Simulation summary

When TiRuO4 in P2_1/c is calculated with BLYP, the net spin moment is 0.05 μB/atom.

We ran DFT-PBEsol on YNi2B2C (yttrium nickel borocarbide) in I4/mmm (-1.5% biaxial strain in the (110) plane) and found that its perpendicular strain ε⊥ along the (110) normal is 1.080 %.